Relaxed structures from a DFT study of N on As's site at the Ga core of the 30° Shockley partial in GaAs (F-43m)

They can include metastable forms and reference structures, such as a clean host or a free molecule. Learned potentials proposed many of the starting structures, and made any amorphous part.

The defect in the dipole's cell (As287Ga288N, charge +1, net moment 1 μB), relaxed in r2SCAN:
576
Lattice="21.4436 -19.6645 0.9696 20.3312 19.6645 -0.8532 0 0 16.0337" pbc="T T T"
As 12.494 9.407 -0.362
Ga 28.728 10.217 -0.289
As 17.198 6.135 -0.183
Ga 19.519 6.942 -0.151
Ga 26.46 6.938 -0.196
As 19.49 9.396 -0.165
As 26.43 9.387 -0.207
Ga 14.828 10.217 -0.236
Ga 21.806 10.207 -0.158
As 14.854 12.681 -0.213
Ga 24.116 13.476 -0.152
As 21.925 2.851 -0.068
Ga 17.267 3.683 -0.116
Ga 24.23 3.672 -0.092
As 24.156 6.122 -0.148
As 21.805 12.662 -0.125
Ga 17.187 13.49 -0.137
As 17.246 15.948 -0.054
As 24.136 15.93 -0.078
Ga 31.269 3.63 -0.005
Ga 19.579 16.778 -0.024
As 12.971 -0.457 0.142
Ga 15.218 0.414 0.054
Ga 22.034 0.4 0.051
Ga 26.876 -2.855 0.245
Ga 12.99 -2.918 0.288
As 29.294 -6.932 0.402
As 31.627 -3.578 0.388
Ga 10.732 -6.306 0.469
Ga 31.62 -6.07 0.497
As 10.759 -3.897 0.476
As 8.396 -7.014 0.594
Ga 6.1 -2.906 0.718
Ga 33.95 -2.771 0.843
As 6.135 -0.431 0.858
Ga 3.897 0.44 0.964
As 41.213 -0.422 1.096
As 34.138 -0.272 1.23
Ga 38.926 0.418 1.151
As 4.211 2.883 1.202
Ga 6.576 3.684 1.266
As 6.633 6.143 1.369
Ga 34.152 3.67 1.538
As 34.465 6.125 1.535
Ga 8.98 6.927 1.557
Ga 11.328 10.251 1.616
As 11.428 2.808 1.683
N 32.212 3.045 1.709
As 13.69 6.131 1.721
Ga 29.918 7.006 1.663
As 29.896 9.438 1.695
As 9.581 -0.623 1.763
Ga 13.745 3.674 1.799
As 27.632 6.136 1.793
Ga 16.018 6.947 1.806
As 16 9.405 1.782
As 22.963 9.389 1.843
Ga 18.327 10.214 1.836
Ga 25.272 10.202 1.805
As 25.264 12.652 1.834
As 18.441 2.858 1.913
As 25.386 2.855 1.919
Ga 20.754 3.673 1.924
Ga 27.674 3.679 1.856
As 20.683 6.124 1.863
Ga 22.994 6.937 1.855
As 18.339 12.671 1.869
Ga 20.66 13.487 1.89
As 30.169 -0.296 2.013
Ga 25.523 0.405 2.018
As 20.706 15.943 1.972
Ga 23.024 16.773 1.956
As 16.283 -0.414 2.115
As 23.226 -0.422 2.054
Ga 11.765 0.394 2.076
Ga 18.581 0.41 2.072
Ga 32.222 1.07 2.101
As 18.711 -16.786 2.203
Ga 21.03 -15.952 2.172
As 21.102 -13.498 2.249
As 21.046 -3.69 2.193
Ga 16.413 -2.867 2.218
Ga 23.359 -2.874 2.195
Ga 16.46 -12.718 2.309
Ga 23.426 -12.679 2.26
As 16.48 -10.255 2.333
As 23.455 -10.22 2.289
Ga 18.794 -9.425 2.29
Ga 25.782 -9.401 2.333
As 18.784 -6.967 2.274
As 25.786 -6.936 2.308
Ga 21.098 -6.146 2.258
As 14.12 -3.703 2.307
As 28.099 -3.627 2.291
Ga 30.44 -2.769 2.341
Ga 14.159 -6.157 2.352
Ga 28.117 -6.104 2.38
Ga 9.557 -3.012 2.407
As 30.448 -10.258 2.484
Ga 11.879 -9.436 2.466
As 11.864 -6.995 2.495
As 32.792 -6.933 2.533
Ga 7.237 -6.208 2.614
Ga 35.128 -6.134 2.738
As 7.252 -3.763 2.668
Ga 7.49 0.411 2.746
As 35.174 -3.662 2.813
Ga 37.536 -2.883 2.924
As 2.824 -0.426 2.973
Ga 0.539 0.421 3.031
As 37.757 -0.427 3.129
Ga 35.486 0.411 3.203
As 7.792 2.825 3.259
As 35.516 2.88 3.417
Ga 31.233 3.753 3.392
Ga 33.381 7.002 3.549
Ga 10.169 3.584 3.609
As 10.162 6.071 3.594
As 31.087 6.183 3.616
As 12.493 9.406 3.649
Ga 12.493 6.93 3.7
Ga 28.741 10.217 3.72
As 14.931 2.854 3.847
As 28.923 2.891 3.799
As 17.192 6.127 3.827
Ga 26.467 6.949 3.796
As 19.491 9.395 3.843
As 26.435 9.398 3.798
Ga 14.823 10.228 3.77
As 14.84 12.697 3.792
As 21.927 2.854 3.94
Ga 17.259 3.673 3.897
Ga 24.227 3.674 3.917
As 24.164 6.126 3.857
Ga 19.514 6.939 3.86
Ga 21.809 10.21 3.851
As 21.817 12.666 3.882
Ga 17.176 13.491 3.874
Ga 24.131 13.485 3.857
As 24.18 15.944 3.928
Ga 22.067 0.404 4.048
Ga 28.907 0.436 3.981
As 17.225 15.949 3.961
Ga 19.555 16.777 3.988
As 19.773 -0.417 4.067
As 26.645 -0.416 4.059
Ga 15.06 0.41 4.089
As 22.168 -16.783 4.169
Ga 17.518 -15.953 4.191
Ga 24.502 -15.953 4.182
As 17.582 -3.691 4.218
As 24.543 -3.686 4.222
Ga 19.884 -2.869 4.187
As 12.735 -0.436 4.199
As 17.623 -13.503 4.296
As 24.578 -13.498 4.267
Ga 19.941 -12.683 4.259
Ga 26.912 -12.687 4.331
As 19.961 -10.228 4.29
Ga 15.351 -9.414 4.348
Ga 22.28 -9.41 4.288
As 15.33 -6.966 4.339
As 22.27 -6.954 4.271
Ga 17.634 -6.143 4.279
Ga 24.592 -6.141 4.296
Ga 12.942 -2.885 4.3
Ga 26.862 -2.861 4.257
As 13.05 -10.235 4.437
As 26.948 -10.224 4.351
As 29.297 -6.934 4.411
As 31.66 -3.598 4.412
Ga 29.282 -9.411 4.46
Ga 10.673 -6.142 4.488
Ga 31.627 -6.087 4.503
As 10.638 -3.663 4.5
As 8.388 -7 4.605
Ga 6.17 -2.908 4.722
Ga 34.023 -2.87 4.838
As 6.41 -0.443 4.817
Ga 4.083 0.413 4.936
Ga 32.217 0.702 5.05
As 41.129 -0.421 5.119
As 34.327 -0.432 5.197
Ga 38.839 0.421 5.186
As 4.239 2.871 5.199
Ga 6.59 3.674 5.26
As 6.642 6.136 5.365
Ga 34.524 3.762 5.492
As 34.53 6.201 5.539
As 32.213 3.053 5.554
Ga 8.983 6.927 5.558
Ga 11.326 10.25 5.626
As 11.386 2.785 5.716
As 13.678 6.114 5.735
Ga 29.928 6.941 5.673
As 29.909 9.393 5.691
Ga 13.727 3.65 5.818
Ga 27.724 3.697 5.812
As 27.627 6.14 5.793
Ga 16.01 6.939 5.813
As 15.995 9.4 5.785
Ga 18.325 10.209 5.843
Ga 25.272 10.194 5.815
As 25.259 12.643 5.849
As 18.446 2.858 5.92
As 25.42 2.86 5.909
Ga 20.758 3.672 5.933
As 20.687 6.124 5.871
Ga 22.999 6.935 5.861
As 22.963 9.386 5.851
As 18.34 12.667 5.872
Ga 20.662 13.486 5.893
Ga 23.029 16.779 5.948
As 30.202 -0.361 5.955
Ga 18.599 0.409 6.044
As 20.711 15.943 5.968
As 16.307 -0.421 6.062
As 23.208 -0.419 6.078
Ga 25.497 0.409 6.053
As 18.66 -16.781 6.191
Ga 20.995 -15.955 6.171
As 21.048 -3.684 6.206
Ga 16.414 -2.873 6.21
Ga 23.36 -2.87 6.206
As 21.088 -13.501 6.256
Ga 16.5 -12.66 6.32
Ga 23.413 -12.679 6.268
As 16.504 -10.213 6.347
As 23.446 -10.223 6.296
Ga 18.814 -9.402 6.302
Ga 25.774 -9.409 6.343
As 18.791 -6.95 6.287
As 25.776 -6.948 6.316
Ga 14.164 -6.164 6.345
Ga 21.104 -6.137 6.27
As 14.122 -3.711 6.284
As 28.077 -3.659 6.296
Ga 30.406 -2.807 6.334
Ga 11.627 0.383 6.273
Ga 11.879 -9.447 6.44
As 11.867 -7.007 6.436
Ga 28.105 -6.125 6.389
As 30.448 -10.26 6.49
As 32.788 -6.937 6.549
Ga 7.232 -6.222 6.636
Ga 9.524 -3.011 6.626
As 7.227 -3.781 6.716
Ga 35.126 -6.146 6.768
As 35.168 -3.682 6.868
Ga 37.519 -2.879 6.946
As 2.857 -0.418 6.91
Ga 7.347 0.429 6.947
Ga 0.565 0.421 6.983
As 37.661 -0.415 7.175
As 9.515 -0.617 7.256
Ga 35.363 0.459 7.31
As 7.751 2.85 7.288
As 35.583 2.906 7.491
Ga 10.144 3.601 7.632
As 10.152 6.081 7.606
Ga 33.383 7.002 7.569
Ga 31.076 3.749 7.68
As 31.08 6.188 7.677
Ga 12.487 6.932 7.709
As 12.492 9.406 7.657
Ga 28.741 10.189 7.718
As 28.82 2.887 7.846
As 17.199 6.136 7.835
Ga 26.468 6.933 7.815
As 26.435 9.381 7.806
Ga 14.827 10.217 7.78
As 14.851 12.679 7.803
As 14.955 2.853 7.856
As 21.938 2.853 7.945
Ga 17.271 3.684 7.904
Ga 24.248 3.67 7.916
As 24.163 6.12 7.865
Ga 19.521 6.942 7.868
As 19.49 9.396 7.853
Ga 21.808 10.206 7.861
As 21.805 12.661 7.893
Ga 17.184 13.489 7.878
Ga 24.116 13.473 7.866
As 24.134 15.928 7.939
As 26.703 -0.412 8.043
Ga 28.994 0.448 7.95
As 17.245 15.946 7.96
Ga 19.576 16.778 7.99
As 19.735 -0.413 8.084
Ga 15.219 0.414 8.073
Ga 22.037 0.401 8.066
As 22.164 -16.783 8.158
Ga 17.566 -15.954 8.241
Ga 24.502 -15.958 8.174
As 17.567 -3.683 8.228
As 24.544 -3.686 8.229
Ga 19.872 -2.865 8.196
As 12.972 -0.458 8.161
As 17.631 -13.499 8.309
As 24.578 -13.503 8.265
Ga 19.944 -12.68 8.273
Ga 26.915 -12.7 8.332
As 19.967 -10.225 8.3
Ga 22.284 -9.409 8.299
As 22.273 -6.954 8.28
Ga 17.624 -6.136 8.29
Ga 24.593 -6.141 8.304
Ga 12.991 -2.92 8.305
Ga 26.862 -2.862 8.263
As 13.033 -10.217 8.446
As 26.946 -10.234 8.357
Ga 15.342 -9.406 8.361
As 15.317 -6.956 8.352
As 29.291 -6.941 8.421
As 31.641 -3.591 8.42
Ga 29.28 -9.417 8.468
Ga 10.734 -6.31 8.486
Ga 31.619 -6.077 8.514
As 10.76 -3.9 8.493
As 8.403 -7.035 8.605
Ga 6.1 -2.91 8.738
Ga 33.995 -2.808 8.872
As 6.134 -0.433 8.876
Ga 3.894 0.439 8.979
As 41.198 -0.422 9.102
Ga 38.906 0.416 9.159
As 4.201 2.883 9.217
As 34.142 -0.364 9.282
Ga 6.568 3.684 9.282
As 6.629 6.141 9.385
Ga 34.479 3.758 9.536
As 34.528 6.196 9.557
Ga 8.976 6.926 9.574
Ga 11.324 10.25 9.634
As 11.427 2.807 9.7
As 32.184 3.004 9.715
As 13.689 6.131 9.739
Ga 29.916 6.983 9.704
As 29.903 9.421 9.715
As 9.58 -0.625 9.782
Ga 13.745 3.674 9.816
As 27.631 6.132 9.815
Ga 16.018 6.949 9.823
As 15.998 9.407 9.8
Ga 25.281 10.194 9.824
As 18.454 2.86 9.931
As 25.399 2.853 9.937
Ga 20.774 3.671 9.944
Ga 27.69 3.682 9.885
As 20.691 6.123 9.881
Ga 23.005 6.932 9.874
As 22.97 9.385 9.86
Ga 18.325 10.215 9.853
As 25.267 12.645 9.851
As 18.336 12.672 9.887
Ga 20.657 13.488 9.907
As 30.05 -0.41 9.994
Ga 25.525 0.401 10.038
As 20.703 15.944 9.988
Ga 23.02 16.773 9.972
As 16.288 -0.413 10.133
As 23.227 -0.421 10.071
Ga 11.765 0.393 10.093
Ga 18.588 0.411 10.091
As 18.713 -16.788 10.221
Ga 21.028 -15.958 10.188
As 21.047 -3.685 10.209
Ga 16.416 -2.866 10.235
Ga 23.358 -2.872 10.212
As 21.098 -13.503 10.266
Ga 16.499 -12.664 10.33
Ga 23.42 -12.686 10.277
As 23.446 -10.23 10.306
Ga 18.812 -9.402 10.307
As 18.792 -6.951 10.291
As 25.766 -6.96 10.325
Ga 21.104 -6.137 10.275
As 14.122 -3.703 10.324
As 28.052 -3.683 10.307
Ga 30.37 -2.827 10.346
As 16.504 -10.216 10.352
Ga 25.771 -9.418 10.35
Ga 14.16 -6.157 10.369
Ga 28.09 -6.14 10.397
Ga 9.557 -3.015 10.424
Ga 32.17 0.667 10.411
As 30.445 -10.262 10.501
Ga 11.883 -9.442 10.486
As 11.866 -7 10.513
As 32.79 -6.936 10.553
Ga 7.245 -6.225 10.63
As 7.255 -3.775 10.684
Ga 35.131 -6.152 10.767
As 35.187 -3.693 10.85
Ga 7.488 0.411 10.762
Ga 37.542 -2.89 10.945
As 2.818 -0.425 10.986
Ga 0.532 0.421 11.041
As 37.78 -0.436 11.151
Ga 35.503 0.373 11.241
As 7.789 2.826 11.274
As 35.605 2.858 11.483
Ga 10.166 3.585 11.625
As 10.161 6.071 11.611
Ga 33.386 6.991 11.586
As 31.065 6.242 11.714
Ga 12.491 6.931 11.717
As 12.492 9.407 11.667
Ga 31.09 3.829 11.788
As 17.194 6.127 11.842
Ga 26.478 6.941 11.829
As 26.441 9.391 11.821
Ga 14.823 10.225 11.793
Ga 28.752 10.196 11.752
As 14.841 12.692 11.821
As 14.934 2.854 11.863
As 28.853 2.852 11.879
Ga 17.262 3.673 11.912
As 24.174 6.121 11.881
Ga 19.517 6.939 11.876
As 19.492 9.395 11.859
Ga 21.811 10.209 11.866
As 21.817 12.666 11.897
Ga 17.176 13.49 11.894
Ga 24.132 13.484 11.871
As 24.179 15.943 11.943
Ga 28.915 0.375 12.018
As 21.95 2.855 11.966
Ga 24.261 3.669 11.952
As 17.226 15.947 11.985
Ga 19.556 16.777 12.007
As 19.781 -0.414 12.087
As 26.634 -0.428 12.085
Ga 15.062 0.41 12.105
Ga 22.079 0.404 12.071
As 22.158 -16.782 12.193
Ga 17.566 -15.959 12.248
Ga 24.495 -15.956 12.202
As 17.585 -3.687 12.236
As 24.531 -3.695 12.24
Ga 19.887 -2.866 12.206
As 12.736 -0.437 12.216
As 17.635 -13.503 12.316
As 24.575 -13.501 12.285
Ga 19.945 -12.682 12.28
Ga 26.909 -12.689 12.349
As 19.964 -10.226 12.308
Ga 22.28 -9.411 12.307
As 22.266 -6.957 12.289
Ga 17.636 -6.139 12.298
Ga 24.585 -6.148 12.314
Ga 12.943 -2.886 12.317
Ga 26.846 -2.872 12.274
As 26.946 -10.227 12.369
Ga 15.353 -9.409 12.368
As 15.332 -6.962 12.358
As 29.296 -6.937 12.426
As 31.657 -3.586 12.418
As 13.054 -10.24 12.458
Ga 29.281 -9.412 12.478
Ga 10.674 -6.146 12.505
Ga 31.624 -6.07 12.518
As 10.639 -3.666 12.516
As 8.394 -7.015 12.626
Ga 6.17 -2.911 12.734
As 6.407 -0.444 12.831
Ga 34.038 -2.848 12.859
Ga 32.265 0.668 12.909
Ga 4.08 0.414 12.951
As 41.144 -0.422 13.138
Ga 38.86 0.422 13.205
As 4.239 2.871 13.216
As 34.382 -0.436 13.27
Ga 6.59 3.675 13.276
As 6.642 6.137 13.382
Ga 34.5 3.745 13.513
As 34.531 6.189 13.569
Ga 8.983 6.929 13.576
Ga 11.326 10.257 13.643
As 11.386 2.785 13.73
As 32.232 2.96 13.787
Ga 13.726 3.65 13.832
As 13.678 6.114 13.751
As 27.633 6.133 13.834
Ga 16.011 6.937 13.83
Ga 29.931 6.946 13.763
As 15.997 9.398 13.805
As 29.908 9.397 13.752
Ga 25.272 10.195 13.832
As 18.448 2.858 13.935
Ga 20.76 3.671 13.948
Ga 27.753 3.686 13.896
As 20.687 6.123 13.887
Ga 22.999 6.935 13.878
As 22.963 9.386 13.867
Ga 18.326 10.209 13.86
As 25.259 12.644 13.865
As 18.341 12.666 13.891
Ga 20.663 13.486 13.909
As 30.251 -0.351 13.985
As 25.44 2.859 13.971
As 20.713 15.943 13.986
Ga 23.031 16.779 13.965
As 16.308 -0.421 14.079
As 23.218 -0.418 14.106
Ga 18.6 0.409 14.061
Ga 25.512 0.406 14.083
Ga 21 -15.955 14.212
As 21.049 -3.684 14.226
Ga 16.415 -2.873 14.228
Ga 23.362 -2.87 14.228
As 18.67 -16.782 14.257
As 21.09 -13.501 14.279
Ga 16.496 -12.664 14.333
Ga 23.414 -12.679 14.288
As 23.446 -10.223 14.316
Ga 18.813 -9.403 14.319
As 18.792 -6.951 14.306
As 25.774 -6.95 14.333
Ga 21.104 -6.137 14.288
As 14.123 -3.711 14.303
As 28.072 -3.664 14.307
Ga 30.389 -2.784 14.328
Ga 11.627 0.384 14.289
As 16.504 -10.216 14.365
Ga 25.773 -9.41 14.361
Ga 14.164 -6.164 14.364
Ga 28.102 -6.126 14.401
As 30.448 -10.257 14.508
Ga 11.879 -9.447 14.46
As 11.867 -7.006 14.454
As 32.787 -6.927 14.564
Ga 7.231 -6.22 14.648
Ga 9.524 -3.011 14.641
As 7.226 -3.779 14.73
Ga 35.124 -6.135 14.794
As 35.163 -3.666 14.896
As 2.861 -0.418 14.929
Ga 37.519 -2.873 14.967
Ga 0.571 0.422 15.004
Ga 7.346 0.43 14.962
As 37.71 -0.414 15.206
As 9.515 -0.616 15.27
Ga 35.434 0.471 15.303
As 7.753 2.851 15.303
As 35.505 2.914 15.557
Ga 10.146 3.602 15.647
As 10.153 6.082 15.622
Ga 33.368 7.006 15.59
Ga 12.488 6.932 15.725
As 31.109 6.105 15.751
As 14.953 2.853 15.87
As 28.924 2.892 15.936
Ga 29.031 0.454 15.962
As 19.732 -0.415 16.102
As 26.734 -0.408 16.077
As 22.178 -16.783 16.187
Ga 24.512 -15.956 16.197
As 17.566 -3.686 16.247
As 24.554 -3.68 16.25
Ga 19.871 -2.867 16.214
Ga 17.513 -15.952 16.293
As 17.624 -13.502 16.326
As 24.582 -13.5 16.284
Ga 19.941 -12.682 16.293
As 19.965 -10.227 16.319
Ga 22.283 -9.408 16.318
As 22.276 -6.952 16.298
Ga 17.622 -6.14 16.308
Ga 24.597 -6.136 16.322
Ga 26.918 -12.696 16.351
As 26.95 -10.229 16.375
Ga 15.34 -9.412 16.377
As 15.316 -6.961 16.37
As 13.031 -10.216 16.465
Ga 29.282 -9.411 16.486
